## Y2CuAg3 [P4mm]
DFT (r2SCAN) results
principal component of the electric field gradient at the copper site: -0.94 ×10²¹ V/m²
copper electric field gradient (EFG) asymmetry parameter: 0.00
unsigned quadrupole coupling constant (QCC) of Cu: 4.98 MHz
Cu NQR frequency ν<sub>NQR</sub> (highest line): 2.49 MHz

## Ra2HgO2Br2 [C2/m]
r2SCAN+rVV10 results
principal component of the electric field gradient at the radium site: 21.4 ×10²¹ V/m²
radium electric field gradient (EFG) asymmetry parameter: 0.35
principal component of the electric field gradient at the oxygen site: 13.0 ×10²¹ V/m²
oxygen electric field gradient (EFG) asymmetry parameter: 0.00
unsigned quadrupole coupling constant (QCC) of O: 8.06 MHz
O NQR frequency ν<sub>NQR</sub> (highest line): 2.42 MHz

## Sr<sub>2</sub>Sn [Pnma, orthorhombic]
DFT (r2SCAN) results
principal component of the electric field gradient at the tin site: 1.88 ×10²¹ V/m²
tin electric field gradient (EFG) asymmetry parameter: 0.41

## Ca<sub>2</sub>Pd<sub>7</sub>GaP<sub>3</sub> [I-4m2, tetragonal]
DFT (r2SCAN) results
principal component of the electric field gradient at the calcium site: 0.80 ×10²¹ V/m²
calcium electric field gradient (EFG) asymmetry parameter: 0.44
unsigned quadrupole coupling constant (QCC) of Ca: 0.790 MHz
Ca NQR frequency ν<sub>NQR</sub> (highest line): 0.166 MHz
principal component of the electric field gradient at the gallium site: 0.01 ×10²¹ V/m²

## Rb<sub>4</sub>CoH<sub>6</sub> [Im-3m, cubic]
DFT (r2SCAN) results
principal component of the electric field gradient at the rubidium site: -15.2 ×10²¹ V/m²
rubidium electric field gradient (EFG) asymmetry parameter: 0.00
unsigned quadrupole coupling constant (QCC) of Rb: 49.2 MHz
Rb NQR frequency ν<sub>NQR</sub> (highest line): 24.6 MHz
principal component of the electric field gradient at the cobalt site: 0.00 ×10²¹ V/m²
principal component of the electric field gradient at the hydrogen site: 0.93 ×10²¹ V/m²

## Zn3Ga3Al2 [P-1]
DFT (r2SCAN) results
principal component of the electric field gradient at the aluminum site: -1.01 ×10²¹ V/m²
aluminum electric field gradient (EFG) asymmetry parameter: 0.26
unsigned quadrupole coupling constant (QCC) of Al: 3.59 MHz
Al NQR frequency ν<sub>NQR</sub> (highest line): 1.06 MHz

## Sr4Mg3Ag [P4/mmm]
DFT (r2SCAN) results
principal component of the electric field gradient at the silver site: -2.03 ×10²¹ V/m²
silver electric field gradient (EFG) asymmetry parameter: 0.00

## Ba<sub>3</sub>InBi<sub>3</sub> [P6<sub>3</sub>/m, hexagonal]
r2SCAN+rVV10 results
principal component of the electric field gradient at the barium site: 6.39 ×10²¹ V/m²
barium electric field gradient (EFG) asymmetry parameter: 0.84
unsigned quadrupole coupling constant (QCC) of Ba: 36.5 MHz
Ba NQR frequency ν<sub>NQR</sub> (highest line): 20.3 MHz
principal component of the electric field gradient at the indium site: 25.3 ×10²¹ V/m²
indium electric field gradient (EFG) asymmetry parameter: 0.00

## Ti<sub>2</sub>TaGaC<sub>2</sub> [P6<sub>3</sub>/mmc, hexagonal]
DFT (r2SCAN) results
principal component of the electric field gradient at the carbon site: 0.35 ×10²¹ V/m²
carbon electric field gradient (EFG) asymmetry parameter: 0.00

## BaSrNb<sub>4</sub>O<sub>12</sub> [P4/mmm, tetragonal]
DFT (r2SCAN) results
principal component of the electric field gradient at the barium site: 1.42 ×10²¹ V/m²
barium electric field gradient (EFG) asymmetry parameter: 0.00
unsigned quadrupole coupling constant (QCC) of Ba: 8.09 MHz
Ba NQR frequency ν<sub>NQR</sub> (highest line): 4.04 MHz
principal component of the electric field gradient at the strontium site: -0.66 ×10²¹ V/m²
strontium electric field gradient (EFG) asymmetry parameter: 0.00

## ZnIn6Ga [Amm2]
DFT (r2SCAN) results
principal component of the electric field gradient at the zinc site: -1.68 ×10²¹ V/m²
zinc electric field gradient (EFG) asymmetry parameter: 0.59
unsigned quadrupole coupling constant (QCC) of Zn: 4.95 MHz
Zn NQR frequency ν<sub>NQR</sub> (highest line): 1.40 MHz
principal component of the electric field gradient at the gallium site: 2.63 ×10²¹ V/m²
gallium electric field gradient (EFG) asymmetry parameter: 0.37

## MnAu<sub>7</sub>In<sub>2</sub>Sb<sub>2</sub> [I4/mmm, tetragonal]
DFT (r2SCAN) results
principal component of the electric field gradient at the manganese site: 0.59 ×10²¹ V/m²
manganese electric field gradient (EFG) asymmetry parameter: 0.55
unsigned quadrupole coupling constant (QCC) of Mn: 4.72 MHz
Mn NQR frequency ν<sub>NQR</sub> (highest line): 1.34 MHz
principal component of the electric field gradient at the indium site: -19.4 ×10²¹ V/m²
indium electric field gradient (EFG) asymmetry parameter: 0.00